First-principles data

crystal  system  functional  remark  Hf 4f7/2 binding energy shift relative to the substrate peak [eV]
surface-hydroxylated m-HfO2(-111) (2.3 OH_t and 2.3 OH_br per nm²)  surface Hf atom (bonded to 6 O, and to N of the adsorbate; 1.8 Å below the adsorbate-free surface's top heavy atom) beside intact adsorbed HNMe2, adsorption density 0.76 nm⁻²  HSE06 ΔSCF on r2SCAN+rVV10 geometries  its lab check passed, but had no case like this; less sure for a transition metal in a compound  0.15